Calculations on a neutral F vacancy in LuF3 (#221) (32 atoms/cell) with DFT-PBEsol (remark: doubtful: the result may have an error that comes from the set-up or the analysis) yield a largest spin moment on one atom of 0.044 μB.
With DFT-HSE06, we obtain for a Fe atom occupying a Rh lattice site (4-fold site) in La2Rh3PtP4 (#21) (1-in-9 replacement) a density of states within about 0.4 eV of the Fermi level of 0.277 states/eV per atom, a spin polarisation near the Fermi level of 6.03 %, a net spin moment of the cell of 4.259 μB and a largest spin moment on one atom of 2.970 μB.
Calculations on the (010) surface of Cs2BaCd2Te4 (#12) (9.4 Å thick) with DFT-HSE06 yield an ionization energy of 4.24 eV.
Calculations on the (110) surface of Ti4CuZn (#123) (8.2 Å thick) with DFT-r2SCAN yield a density of states within about 0.2 eV of the Fermi level of 1.371 states/eV per atom.
With PBE0, we obtain for N substituting for O in AuO (P21/c) (1 in 16) a calculated widest gap near the Fermi level of 1.601 eV, a calculated gap between filled and empty levels of 1.601 eV, a net spin moment of the cell of 1 μB and a largest spin moment on one atom of 0.663 μB.
Calculations on Y2NiGe6 (Amm2) with DFT-r2SCAN yield a density of states within about 0.2 eV of the Fermi level of 0.239 states/eV per atom.
With DFT-PBEsol, we obtain for La5ZrZn6Sn6 (#157) (two dopants in close proximity) a density of states within about 0.4 eV of the Fermi level of 0.354 states/eV per atom and an interaction energy of the pair (negative for attraction) of -0.531 eV.
Calculations on the (10-11) surface of AlB2-type YB2 (P6/mmm) (11.4 Å film) with DFT-HSE06 (remark: doubtful: it includes the strain energy of another functional's geometry) yield a surface energy of 1.89 J/m2.
With AM05, we obtain for a Mg atom occupying a Ge lattice site (site 1 of 2) in Fe2P-type Pt2Ge (#189) (with 16.7% magnesium) a density of states within about 0.4 eV of the Fermi level of 0.372 states/eV per atom.
With DFT-HSE06, we obtain for a S atom occupying a P lattice site in Mo5B2P (#69) (1-in-4 replacement) a density of states within about 0.4 eV of the Fermi level of 0.489 states/eV per atom.
Calculations on the (100) surface of TiMnO4 (#119) (7.4 Å thick) with BLYP yield a calculated band gap of 0.51 eV.
With DFT-HSE06, we obtain for W substituting for Mo in MoInF6 (R-3) (1 in 4) a calculated widest gap near the Fermi level of 2.240 eV, a calculated gap between filled and empty levels of 2.240 eV, a net spin moment of the cell of 6 μB and a largest spin moment on one atom of 2.018 μB.
With DFT (LDA), we obtain for the (100) surface of BaPd2GaSb (#129) (6.9 Å thick) a calculated band gap of 0.00 eV.
Calculations on a neutral S interstitial in Zr2PdS4 (I41/amd) (28-atom cell) with DFT-HSE06 yield a calculated gap between filled and empty levels of 0.000 eV.
Calculations on the (001) surface of Sc2SbS (Pnma) (19.6 Å film) with vdW-DF-cx yield a work function of 1.57 eV.
With DFT-r2SCAN, we obtain for a Zn atom occupying an In lattice site in In2BP3 (#119) (1-in-10 replacement) (remark: doubtful: the moment doesn't fit the electron count, so bands are partly filled on this k-mesh) a net spin moment of the cell of 0.849 μB and a largest spin moment on one atom of 0.046 μB.
Calculations on a Sc atom occupying a Zr lattice site in C15 ZrMo2 (1-in-8 replacement) with OFR2 (remark: doubtful: it includes the strain energy of another functional's geometry) yield a substitution energy of 0.37 eV.
Calculations on ZrMnIrSi (#216) with DFT-HSE06 yield a lattice constant a of 6.110 Å, a density of 10.67 g/cm³, a mean distance to the nearest neighbour of 2.646 Å and a mean distance from Si to its 8 nearest neighbours of 2.646 Å.
With DFT-HSE06, we obtain for RbKPtTe2 (Imm2) a mean electron mass of 0.40 m_e.
With DFT (LDA), we obtain for the (110) surface of Zr2NbAg (P4/mmm) (9.6 Å film) a work function of 3.72 eV.
Calculations on the (11-20) surface of Sc2PAs (R-3m) (5.6 Å film) with DFT-r2SCAN yield a mean distance to the nearest neighbour of 2.638 Å, a distance between the film's outermost nuclei of 4.153 Å and a shortest distance between two atoms of 2.567 Å.
Calculations on a neutral As vacancy (site 2 of 4) in In3Al3As4Sb2 (#8) (36-atom supercell, referenced to the pure elements) with AM05 (remark: doubtful: it includes the strain energy of another functional's geometry) yield a defect formation energy of 2.60 eV.
With DFT-r2SCAN, we obtain for ZnSnO3 (R32) a lattice constant a of 5.264 Å and a lattice constant c of 14.22 Å.
With DFT-HSE06, we obtain for a neutral Te antisite on the Sn site in PbSnSeTe (#10) (32-atom supercell, referenced to the pure elements) (remark: doubtful: it includes the strain energy of another functional's geometry) a defect formation energy of 1.54 eV.